We ran DFT (r2SCAN) on YbIrSi (space group Pnma) and found that its interband ε2 (0.5 eV) is 58, its interband ε2 (0.75 eV) is 38, its interband ε2 (1 eV) is 28, its interband ε2 (1.25 eV) is 23, its interband ε2 (1.5 eV) is 20 and its interband ε2 (2 eV) is 15.

We ran DFT (r2SCAN) on SrMgCu2Zn (space group Imm2) and found that its quadrupole coupling size (Mg) is 1.40 MHz, its highest NQR line (Mg) is 0.418 MHz, its field gradient Vzz (Zn) is -3.73 ×10²¹ V/m², its field gradient's asymmetry (Zn) is 0.13, its quadrupole coupling size (Zn) is 11.0 MHz and its highest NQR line (Zn) is 3.29 MHz.